reaction Zr(CH3O)(MeCp)(CH3)* → Zr(CH3O)(MeCp)* + CH3* on Al-terminated D023-ZrAl3(110) by harmonic transition-state theory on RPBE//rev-vdW-DF2 => log10 of the rate constant of the forward reaction in s⁻¹ at 200 °C 10.5, log10 of the rate constant of the forward reaction in s⁻¹ at 300 °C 11.0, log10 of the rate constant of the forward reaction in s⁻¹ at 400 °C 11.4, lg(k_rev/s⁻¹) at 300 °C, site-normalised, unit coverages 5.6
unmodified platinum (111), ordered monolayer of the alkyne C12H5F17 (R-C≡CH → RCC* + ½ H2, R = 1H,1H,2H,2H-perfluorodecyl), 2.5 molecules per square nanometre, with 1 in the computational cell by rev-vdW-DF2 (remark: not checked against measurements) => grafting energy per molecule from the vapour onto the ungrafted surface (favourable when negative) -2.11 eV, area-normalised energy of reaction between the uncoated substrate and the vapour (negative when exothermic) -5.3 eV/nm², substrate workfunction (WF) before SAM deposition 5.99 eV
vacant arsenic site near the boundary between the HfO2 overlayer and indium-terminated InAs(001), 8.1 Å from interface 1 toward the InAs bulk, top cation-terminated (001) InAs/HfO2 boundary, bonds to 4 In by HSE06 hybrid DFT (remark: one site in one model; one charge is only metastable; this method missed its lab check) => Et − Ev (+3/+2), InAs 0.36 eV, E_CBM(InAs) − ε(+3/+2) -0.11 eV, (+3/+2) charge transition level above the VBM of amorphous HfO2 2.92 eV, conduction band minimum of amorphous HfO2 minus the (+3/+2) charge transition level 2.64 eV, Et − Ev (+2/+1), InAs -0.22 eV, E_CBM(InAs) − ε(+2/+1) 0.46 eV
Pt monomer on Ni(100) by transition-state theory on RPBE (remark: the same calculation in r2SCAN+rVV10 missed its lab check on barriers) => k_hop per path along the easiest direction (T = 25 °C) 0.00078 s⁻¹, k_hop per path along the easiest direction (T = 100 °C) 1.0 s⁻¹, k_hop per path along the easiest direction (T = 250 °C) 3500 s⁻¹, k_hop per path along the easiest direction (T = 400 °C) 320000 s⁻¹
Mo GB diffusion in fcc Ir (along the Σ3(111)[1-10] STGB) by r2SCAN meta-GGA (remark: this method missed its lab check) => total activation energy for diffusion along [1-10] 3.84 eV, total activation energy for diffusion along [11-2] 3.84 eV, minimum activation energy over directions, referenced to bulk diffusion -0.79 eV, segregation-corrected activation energy difference, Qgb + E_seg − Q_bulk (easiest direction) -0.87 eV
adsorbed Ti monomer at a type-B step (triangular microfacet) on Cu(111) by transition-state theory on PBEsol with r2SCAN+rVV10's prefactor (remark: the same calculation in r2SCAN+rVV10 missed its lab check on barriers; the prefactor is assumed, and may be tenfold off) => exchange rate per path for step descent at 25 °C 7.8e+10 s⁻¹
p(2×2) asymmetric-dimer reconstruction of clean Ge(100), S atom (bonded to 2 C) of intact adsorbed thiophene, surface coverage 0.78 nm⁻² by r2SCAN ΔSCF on r2SCAN+rVV10 geometries (remark: its lab check passed, but had no case like this; less sure, as electrons probably drifted into a level that the hole pulls down) => S 2p3/2 binding energy (referenced to the vacuum level of the adsorbate-free surface, calibrated to one measured line) 167.47 eV
the aqueous half-reaction [Cu(C2H3O2)3(H2O)2]⁻ + e⁻ ⇌ [Cu(C2H3O2)3]²⁻ + 2 H2O, ligand, in any protonation state: acetate by LC-ωPBE-D3(BJ)/SMD//B3LYP-D4 with no outer waters and a literature proton hydration energy (remark: the same calculation in ωB97M-V/SMD missed its lab check; the method's mean absolute error on like measurements is 0.44 V) => standard redox potential (vs. SHE) -0.04 V
TaF5 adsorbed on Al-terminated Al3Ta(110) precovered with 15.1 F per nm², slab cell with a surface area of 1.4 nm² by rev-vdW-DF2 (remark: this method missed its lab check on clean surfaces; the surface itself rearranges; the layer rearranges into a lower form than its reference; an adsorbed state may be short-lived; the layer has a lower arrangement that the search missed; the search may have missed a lower arrangement of the layer; may include a further rebuilding of the surface) => adsorption energy E_ads (negative = bound) -0.27 eV
asymmetric-dimer Si0.5Ge0.5(100)-p(2×2) dosed from the pristine state to 13.1 adsorbed H per nm², removal of one surface atom as SiH4(g), 1.23 nm² slab cell by HSE06//r2SCAN+rVV10 (remark: not checked against measurements; a rebuilt layer, which a real surface needn't reach; an upper bound; one random arrangement of the alloy) => E_removal (easiest site found, any ligands from the surface) 0.05 eV
GaAs, Pt interstitial (Pt_i), neutral defects, 1 × 10²⁰ cm⁻³, 300 K, RTA by HSE06 (partly with r2SCAN force constants) + T-matrix and Boltzmann transport (remark: the same calculation in r2SCAN missed its lab check; rough, as an atom is too loosely held to be harmonic) => phonon frequency f_50 at 50% of the accumulated κph 2.0 THz, mean free path below which phonons carry 50% of the heat 63 nm
ferroelectric o-phase (Pca21) HfO2 (001) layer between two grounded Ti-terminated TiN (111) contacts, 8 cation planes thick, rock-salt TiN strained to fit the film, abrupt single-domain model, polarization counted from cubic fluorite, with 1/2 O removed and 1/2 N added for each outermost cation at its top interface by RPBE on r2SCAN+rVV10 geometries (remark: not checked against measurements; a band edge is near the Fermi level in r2SCAN+rVV10, so carriers may spill into the film; electrons in the film probably pin an interface's barrier; such voltages were far off in lab checks, mostly with the wrong sign) => top-minus-bottom electron barrier asymmetry at D = 0, expressed as a voltage -0.25 V